Simulation summary

- HfTi3C4 (space group Pmmm): DFT (PBEsol) formation energy -0.10 eV/atom
- MnFeO2F2 (space group Pmc21): PBE+U volume 11.3 Å³/atom
- AgHg2InSe4 (silver mercury indium selenide) (space group P1): DFT (r2SCAN) energy relative to the I-42m order 5.060 meV/atom
- Rb2SI4 (space group I4/mmm), cell parameters taken from Rb2SBr4: hybrid DFT (HSE06) computed smallest direct gap 2.400 eV
- La2Si2O7 (space group C2/m), at 10 GPa: DFT (PBEsol) onset of strong absorption (10 per μm) 5.721 eV, reflectance at 589 nm 10.46 %, refractive index at 589 nm 1.956, extinction coefficient at 589 nm 0.000, refractive index at 193 nm 2.394, extinction coefficient at 193 nm 0.607; vs measured: La2Si2O7 (phase not stated) at ambient pressure: refractive index 1.762 (at 589 nm, greatest principal value)
- WMo2Se6 (space group P-6m2): rMGGAC hole mass (harmonic mean over directions) 1.155 m_e
- ordered In0.75Ga0.25Se (space group P3m1), ε_[11-20] = -0.8%, uniaxial: rev-vdW-DF2 energy relative to the unstrained cell 0.356 meV/atom, uniaxial stress, positive in tension -0.469 GPa
- intermetallic W4Ni3 (space group P6/mmm): DFT (PBEsol) (remark: without LO-TO splitting) highest zone-center phonon frequency 378 cm-1